With PBEsol on r²SCAN geometries, we obtain for Ta-site Sb in amorphous Ru37Ta37N26 (average over sites) (remark: not checked against measurements; a learned potential made the glass; some hops differ from the host atom's; some hops end in hardly any well; only 2 sites gave a value; sites were chosen for an easy hop of the host's atom) a ΔEa vs Ta self-diffusion, vacancy hop (barrier difference − binding) of -1.18 eV.